Calculated properties

We ran r2SCAN+rVV10 on Ba₆Ca₂As₂Te₅ (space group No. 166) and found that its shear modulus is 20 GPa and its Young's modulus is 50 GPa.

When La₈Ga₁₆O₃₅Se (space group No. 8) is calculated with r2SCANh, the energy of formation is -2.56 eV per atom.

We ran r2SCAN+rVV10 on Ba₃AuO₄ (space group No. 65) (remark: with spin-orbit coupling) and found that its energy above competing phases is 62 meV/atom.

When a (001)-oriented surface of tetragonal Mo₂B is calculated with DFT-r2SCAN, the surface energy is 3.00 J/m².

When a (213̄0)-oriented surface of ThO₂ (space group No. 194) is calculated with r2SCAN+rVV10 (remark: perhaps lowered by a distortion), the surface energy is 0.38 J/m².

We ran DFT-r2SCAN on Y₈C₃OSe₄ (space group No. 166) and found that its net moment is 0.00 μB per atom.

When MnIrSi2 (space group Fm-3m) is calculated with DFT-r2SCAN, the bulk modulus is 271 GPa.

When Na₃AsO₃S (space group No. 161) is calculated with DFT-HSE06, the calculated least direct gap is 4.82 eV.

We ran DFT-r2SCAN on a (123̄2)-oriented surface of Lu₂OsAl₃ (space group No. 166) and found that its work function is 3.82 eV.

Experimentally, Nb2O5 (phase not stated) has a band gap of 3.4 eV (n-type). We ran DFT-HSE06 on Nb₂O₅ (space group No. 87) and found that its calculated band gap is 3.70 eV.

When MgPH (space group P21/m) is calculated with DFT-HSE06, the energy of formation is -0.43 eV per atom.

We ran DFT-r2SCAN on Rb₂Cu₂TeS (space group No. 71) and found that its calculated least direct gap is 1.51 eV.

When Na2LiSn3N3 (space group Cmc21) is calculated with DFT-HSE06, the calculated least direct gap is 1.90 eV.

When Sc2HfC2Bi2 (space group R-3m) is calculated with r2SCAN+rVV10, the calculated band gap is 0.00 eV.

We ran r2SCAN+rVV10 on CaLu₂ZrTe₆ (space group No. 12) and found that its energy of formation is -1.45 eV per atom.

We ran DFT-HSE06 on LiYMgTe₃ (space group No. 182) and found that its calculated least direct gap is 2.11 eV.